DFT results

r²SCAN gives an O atom (bonded to 1 In, 1 Ga and 1 Zn; 3.24 Å from the defect) at an O vacancy holding one H (charge -1; as H on metal; the missing O was bonded to 2 In and 1 Zn; nearest metals Ga at 1.1 Å, Zn at 1.8 Å, Zn at 2.0 Å, In at 3.3 Å and Zn at 3.4 Å) in amorphous 3:1:1 indium-gallium-zinc oxide (remark: such values missed their lab check; a learned potential made the glass; it may ionize in a larger cell; metals trap two of the electrons, and in HSE06 such forms are almost never as stable as charge +1) a C_Q(¹⁷O) of 4.84 MHz and a η (EFG) of 0.52.